Computed values

formula & symmetry & case & theory & median MFP of heat-carrying phonons [nm] & thermal-conductivity-weighted median phonon group velocity [km/s] & median relaxation time of heat-carrying phonons [ps] \\
\hline
CoPtO$_2$ delafossite & - & T/K = 300 & r2SCAN+U & 180 & 3.5 & 54 \\
Te$_4$O$_9$ & R$\bar{3}$ & T/K = 300 & r2SCAN+rVV10 & 40 & 2.2 & 14 \\
anatase HfO$_2$ & - & T/K = 600 & r2SCAN & 16 & 2.8 & 4.6 \\
Cu$_2$HgO$_4$ & I4$_1$/a & T/K = 600 & r2SCAN & 15 & 2.2 & 6.6 \\
Fe-langasite Ba$_3$Fe$_3$TaSi$_2$O$_{14}$ & - & T/K = 300 & r2SCAN+U & 25 & 2.4 & 7.6 \\
SrB4O7 & Pmn21 & at 600 K & r2SCAN & 9.5 & 3.7 & 2.9 \\
Hf(AsO4)F & C2/m & at 600 K & r2SCAN & 12 & 3.0 & 3.5 \\
Al2CO & R-3m & at 600 K & r2SCAN & 5.8 & 5.1 & 1.1 \\
Sr$_2$CoN$_2$ & I4/mmm & T/K = 300 & r2SCAN & 23 & 2.5 & 9.5 \\
Ag$_2$Ga$_2$TeSe$_3$ & C2 & T/K = 300 & r2SCAN+rVV10 & 4.4 & 1.3 & 3.8 \\
PdAu$_2$F$_8$ & P2$_1$/c & T/K = 300 & r2SCAN & 16 & 1.5 & 11 \\
Ba$_4$SiAs$_4$ & P$\bar{4}$3n & T/K = 300 & r2SCAN+rVV10 & 71 & 1.9 & 28 \\